Simulation summary

H interstitial in amorphous In-Sn-O (In:Sn = 5:1) (In–H–In bridge in charge state -1, bonds of 1.84 and 1.84 Å, min. H···O separation 2.45 Å) was studied in r²SCAN (remark: a learned potential made the glass; this method's wavenumbers just missed their lab check), where its harmonic ν_max of H equals 1757 1/cm and its net atomic charge of H from Bader analysis equals -0.42 e.